First-principles data

## gallium germanium tin oxide glass (Ga₀.₆Ge₀.₂Sn₀.₂O₁.₇)
r2SCAN+rVV10 results
remark: a learned potential made the glass
mass density (ρ): 5.459 g/cc
E: 111 GPa
average cation coordination number: 4.88
mean bond distance: 1.925 Å
formation energy relative to the pure elements: -1.88 eV/atom

## zirconium lanthanum hafnium oxide glass (Zr₀.₆₁La₀.₂₄Hf₀.₁₅O₁.₈₈)
r2SCAN+rVV10 results
remark: a learned potential made the glass
mass density (ρ): 6.308 g/cc
E: 124 GPa
average cation coordination number: 6.66
mean bond distance: 2.234 Å
formation energy relative to the pure elements: -3.71 eV/atom

## amorphous Ta41Si36Hf23 oxide
r2SCAN+rVV10 results
remark: a learned potential made the glass
mass density (ρ): 5.801 g/cc
E: 83.2 GPa
average cation coordination number: 5.01
mean bond distance: 1.886 Å
formation energy relative to the pure elements: -3.12 eV/atom

## (Ge₀.₆₂Ti₀.₂₂Hf₀.₁Te₀.₀₆)O₂ glass
r2SCAN+rVV10 results
remark: a learned potential made the glass
mass density (ρ): 4.397 g/cc
E: 56.7 GPa
average cation coordination number: 4.42
mean bond distance: 1.831 Å
formation energy relative to the pure elements: -2.20 eV/atom

## Hf₁₉.₇Zr₁₁.₃Al₄.₂O₅₇.₆N₇.₁ glass
r2SCAN+rVV10 results
remark: a learned potential made the glass
mass density (ρ): 7.608 g/cc
E: 144 GPa
average cation coordination number: 6.02
mean bond distance: 2.092 Å
formation energy relative to the pure elements: -3.40 eV/atom

## amorphous Ge29Si24Sb16Te31
r2SCAN+rVV10 results
remark: a learned potential made the glass
mass density (ρ): 4.987 g/cc
E: 40.0 GPa
mean coordination number ⟨r⟩: 3.26
mean bond distance: 2.584 Å
formation energy relative to the pure elements: 0.112 eV/atom

## amorphous Si79Al21 oxide
r2SCAN+rVV10 results
remark: a learned potential made the glass
mass density (ρ): 2.321 g/cc
E: 70.9 GPa
average cation coordination number: 4.00
mean bond distance: 1.648 Å
formation energy relative to the pure elements: -2.99 eV/atom

## aluminum magnesium yttrium oxide glass (Al₀.₆₆Mg₀.₂₅Y₀.₀₉O₁.₃₇₅)
r2SCAN+rVV10 results
remark: a learned potential made the glass
mass density (ρ): 3.340 g/cc
E: 136 GPa
average cation coordination number: 4.79
mean bond distance: 1.922 Å
formation energy relative to the pure elements: -3.22 eV/atom